* NiPS3 (C2/m), under +6.75% shear between [100] and [010]: DFT-LDA net magnetization 0.0 μB/atom